formula, system, functional, remark, result
"originally adsorbate-free Si(111) in the (2×2) adatom/rest-atom reconstruction, with 3.9 H nm⁻² added by adsorption", "reaction 1/2 H2(g) → H(surface), 1.53 nm² supercell", rev-vdW-DF2//r2SCAN+rVV10, r2SCAN+rVV10 missed its lab check on metals, mean reaction energy (from zero up to this coverage) -0.76 eV; mean reaction energy (from 2.6 per nm² up to this coverage) -0.52 eV
initially unpassivated copper (100) surface with bromine adsorbed to an areal density of 11.8 atoms/nm², "reaction HBr(g) → Br(surface) + 1/2 H2(g), 1.01 nm² supercell", rev-vdW-DF2//r2SCAN+rVV10, "r2SCAN+rVV10 missed its lab check; a rebuilt layer, which a real surface needn't reach", mean reaction energy (from zero up to this coverage) -0.91 eV
initially unpassivated aluminum (111) surface with fluorine adsorbed to an areal density of 10.9 atoms/nm², "reaction 1/2 F2(g) → F(surface), 0.83 nm² supercell", rev-vdW-DF2//r2SCAN+rVV10, "r2SCAN+rVV10 missed its lab check; a rebuilt layer, which a real surface needn't reach", mean reaction energy (from zero up to this coverage) -4.43 eV; mean reaction energy (from 7.3 per nm² up to this coverage) -4.50 eV
a-HfO2 (initially 6.7 OH/nm²) with 3.3 OH/nm² replaced by F, "reaction OH(surface) + HF(g) → F(surface) + H2O(g), 1.20 nm² supercell", rev-vdW-DF2//r2SCAN+rVV10, "not checked against measurements; a rebuilt layer, which a real surface needn't reach; one patch of a glass that a learned potential made", mean reaction energy (from zero up to this coverage) -0.50 eV; mean reaction energy (from 1.7 per nm² up to this coverage) -0.42 eV
"AlN(10-10), with one OH on each top Al and one H on each top N, after replacing 2.2 OH per nm² by F", "reaction OH(surface) + 1/2 F2(g) → F(surface) + 1/2 O2(g) + 1/2 H2(g), 0.93 nm² supercell", rev-vdW-DF2//r2SCAN+rVV10, not checked against measurements; the starting surface has a lower form, mean reaction energy (from zero up to this coverage) -0.71 eV